First-principles data

formula; space group; system; theory; remark; result
transition state of the gas-phase reaction MoOF4 + SiF(OH)(OSiH3)2 → MoO(OSiF(OSiH3)2)F3 + HF; -; "singlet path; second reactant: a molecular model of a silanol beside a fluoride; surface modeled: silica"; ωB97X-V; -; "length of the forming H–F bond 1.20 Å; Mayer's bond order for the nascent hydrogen-fluorine bond 0.43"
gas-phase dissociative ionization e⁻ + SeMe(SH) → Se(SH)⁺ + CH3 + 2 e⁻; -; -; B2GP-PLYP-D3(BJ)//ωB97X-D3(BJ); "not checked against measurements; a ground state's spin is unsure"; 0 K thermochemical limit for the reaction 11.34 eV
interstitial O in non-crystalline In2O3; -; -; DD-PBE0; "a learned potential made the glass; not checked against measurements, and a related check on crystals missed"; "transition energy E(0/-2), standard deviation over sites 0.29 eV; SD over sites of the (0/-2) CTL above the VBM 0.33 eV"
zincblende Ge0.5Si0.5; F-43m, #216; Co_Si center; DD-RSH-CAM; "may be too deep; less sure for a partly filled d or f shell; this method missed its lab check"; "E(-/0) - E_VBM 0.33 eV; E_CBM - E(-/0) 0.68 eV"
amorphous indium-gallium oxide (2:1 In:Ga); -; "O atom (bonded to 1 In and 2 Ga; 2.54 Å from the defect) at interstitial H (charge -1; as H on metal; nearest metals In at 1.9 Å, Ga at 2.4 Å, In at 2.6 Å, Ga at 2.9 Å and In at 3.0 Å)"; DFT (r2SCAN); "such values missed their lab check; a learned potential made the glass; usually not the lowest form at this charge"; "¹⁷O quadrupolar coupling constant C_Q 5.64 MHz; electric field gradient asymmetry parameter 0.38"
SiMe2(NMe2)2 adsorbed on bare Rh(111); -; coverage 1.01 per nm², intact; rev-vdW-DF2; the same calculation in r2SCAN+rVV10 missed its lab check; E_slab+ads − E_slab − E_ads,free -1.69 eV
OH-terminated α-cristobalite SiO2(101) with 4.9 single Si-OH groups per nm²; -; "band of the bend of OH bonded to Si (the lower in wavenumber of 2 such; one mode per cell) at the reacting site before the step O-H* + Si(nPr)(OMe)3 → O-Si(nPr)(OMe)2* + MeOH, 1.6 nm² cell"; DFT-PBEsol; not checked against measurements; IR intensity per cell with the field normal to the surface 150 km/mol
intermediate in the aqueous cleavage of the Ge-Ge bond of Ge(GeH3)2(OH)-GeH3 (a cluster model of germanium) by HF; -; "3 further explicit waters, etchant at 1 mol/L, direct path with no adduct; at this point: with the bond broken and a new group on the center"; ωB97M-V/SMD//B3LYP-D4; -; "charge of the central Ge in Knizia's intrinsic atomic orbital scheme 0.93 e; IAO charge on the leaving Ge -0.36 e; WBI of the newly formed Ge–F bond 0.54"
CH3CH2C(O)CHCCC + O → CH3CHC(O)CHCCC + OH reaction with all species adsorbed on Ir(211); -; -; harmonic transition-state theory on r²SCAN+rVV10//rev-vdW-DF2; the same calculation in rev-vdW-DF2 missed its lab check on barriers; "log10(kf/s⁻¹) at 200 °C, per site at unit coverages -2.6; log10(kf/s⁻¹) at 300 °C, per site at unit coverages 0.0; log10(kf/s⁻¹) at 400 °C, per site at unit coverages 1.9; log10 of the reverse rate constant in s⁻¹ at 300 °C, per site at unit coverages -2.9"
gaseous [V(NH2)4]2; -; -; ωB97M-V//PBE0-D3(BJ); "spin-contaminated; a ground state's spin is unsure"; ΔEST (ET − ES) 0.4 kJ mol⁻¹
surface reaction CHCC_ads → CH_ads + C2_ads on NbSi2(10-12), Si termination; -; -; harmonic transition-state theory on rev-vdW-DF2; this method missed its lab check on barriers; log10 of the reverse rate constant in s⁻¹ at 300 °C, per site at unit coverages 4.6
model native oxide of Mo: a-MoO3, 4.1 OH nm⁻²; -; "HfCl4 adsorbed on a full inhibitor layer of aniline (bound by aniline + OH* → C6H6N* + H2O; 2.7 per nm²), 1.46 nm² cell, gas at 10 Pa"; transition-state theory on optB88-vdW//r²SCAN+rVV10; "not checked against measurements; one patch of a glass that a learned potential made; with estimated vibrations"; log10 of the equilibrium site occupancy (fraction of sites) by the intact molecule at 250 °C, neglecting reactions -1.3
ZnO (zinc monoxide); P63mc, #186; wurtzite structure, in shear on (11-20) along [0001], other stresses relaxed; DFT (r2SCAN); "not checked against measurements; approximate; only a few wavevectors were tested"; "σ_true at first loss of stability (elastic instability) 9.84 GPa; γ_eng at first instability 27.3 %"
β-phase Si3N4 (0001) surface with areal densities of 6.0 NH2/nm² and 6.0 NH/nm²; -; band of the rock of NH2 bonded to Si (7 modes per cell) at the reacting site before the step N-H* + MoF6 → N-MoF5* + HF, 1.5 nm² cell; DFT-PBEsol; not checked against measurements; IR intensity per cell with the field normal to the surface 9.2 km/mol
ZrO2 (zirconium(IV) oxide); Pca21, #29; Re_Zr center, in the growth that favours it most, with chemical potentials relative to the elements of 0 eV for Re and -6.26 eV for Zr; r²SCAN with HSE06 band edges; not checked against measurements; "charge-state +3 formation energy (EF at the VB maximum) -5.33 eV; charge-state +2 formation energy (EF at the VB maximum) -3.62 eV; charge-state +1 formation energy (EF at the VB maximum) -1.63 eV; charge-state 0 formation energy (EF at the VB maximum) 1.48 eV; charge-state -1 formation energy (EF at the VB maximum) 5.65 eV; charge-state -2 formation energy (EF at the VB maximum) 10.23 eV"
the reaction SiCl3CH3* → SiCl2CH3* + Cl* on W(110); -; -; harmonic transition-state theory on r²SCAN+rVV10//rev-vdW-DF2; the same calculation in rev-vdW-DF2 missed its lab check on barriers; "log10 of the rate constant of the forward reaction in s⁻¹ at 200 °C 10.6; log10 of the rate constant of the forward reaction in s⁻¹ at 300 °C 10.9; log10 of the rate constant of the forward reaction in s⁻¹ at 400 °C 11.1; log10 of the reverse rate constant in s⁻¹ at 300 °C, per site at unit coverages -11.5; log10 of the reaction probability per gas-surface collision at 300 °C 0.0"